Simulation summary

Within a mean-field microkinetic model on rev-vdW-DF2 (worse than guessing on published processes), thermal Ru ALD (Ru(cymene)(CHD) + H₂) on Ru(101̄5) (doses: 10 Pa for 2 s then 100 Pa for 10 s, with 5 s purges, chd: 1,3-cyclohexadiene, cymene: p-cymene) (remark: this model missed its lab check; every site acts as a step edge in the model; the precursor already loosens a ligand as it lands; the model has no sink for the precursor's carbon, so any that stays limits growth; no growth of Ru, with solid C favoured; that may be false, as this functional puts deposition too far uphill) is found to have a net Ru atom uptake per ALD cycle at 200 °C of 0.00 atoms/nm².